First-principles data

Crystal	Symmetry	System	Method	Remark	Highest optical phonon frequency at Γ [cm⁻¹]
Zn4MgSSe4	#119	uniaxially strained by -2% along [001]	HSE06 hybrid DFT	without LO-TO splitting	343
Cu2Cs2Cl2IBr	#38	-	DFT (PBEsol)	without LO-TO splitting	253